Computed values

At the HSE06 on r²SCAN geometries level, amorphous InZnO_x (In/Zn = 1/5) (pristine structure) (remark: such values missed their lab check, which had only other elements; a learned potential made the glass) shows an average magnitude of the ¹¹⁵In quadrupole coupling constant C_Q (mean of 6 melt-quenched structures) of 193 MHz, a mean absolute ¹¹⁵In quadrupolar coupling constant C_Q (minimum of 6 quenched samples) of 150 MHz, a mean absolute ¹¹⁵In quadrupolar coupling constant C_Q (maximum of 6 quenched samples) of 222 MHz and a 1σ variation of the mean ¹¹⁵In C_Q magnitude across 6 quenched samples of 25 MHz.

According to G0W0@ωB97X-D3(BJ)//ωB97X-D3(BJ), gaseous Cu(hfac) (name: (hexafluoroacetylacetonato)copper) (remark: not checked against measurements) has a BE of occupied level 1 (levels counted from the highest, degeneracies grouped) of 9.3 eV, a BE of occupied level 2 (levels counted from the highest, degeneracies grouped) of 9.7 eV, a BE of occupied level 3 (levels counted from the highest, degeneracies grouped) of 10.4 eV, a BE of occupied level 4 (levels counted from the highest, degeneracies grouped) of 10.7 eV, a BE of occupied level 5 (levels counted from the highest, degeneracies grouped) of 10.9 eV and a BE of occupied level 6 (levels counted from the highest, degeneracies grouped) of 12.1 eV.